First-principles data

| Compound | Space group | Case | Functional | Remark | Minimum optical phonon frequency ω<sub>min</sub> at the Γ point (imaginary modes negative) [cm⁻¹] |
|---|---|---|---|---|---|
| U<sub>2</sub>OsC<sub>2</sub> | #139 | +2.4% (001) biaxial strain | PET-OMat-S (machine-learned potential) | - | 94.39 |
| Co4PdNi | P-6m2 | - | DFT (PBEsol) | - | 75.35 |
| C11H15CuCl2N2O2 | P1 | - | rVV10 | doubtful: the cell isn't fully relaxed | 36.96 |
| HfAgGe<sub>2</sub> | #129 | - | DFT (PBEsol) | - | 75.01 |
| ThMn12-type LaFe<sub>12</sub> | - | - | PET-OMat-S (machine-learned potential) | - | 119.9 |
| NbPt<sub>2</sub>Ni | #139 | - | PET-OMat-S (machine-learned potential) | - | 110.1 |
| Ru<sub>3</sub>NiGa<sub>2</sub> | #164 | - | PET-OMat-S (machine-learned potential) | - | 115.0 |
| CaNi2Pd2Al6 | Amm2 | - | PET-OMat-S (machine-learned potential) | - | 93.25 |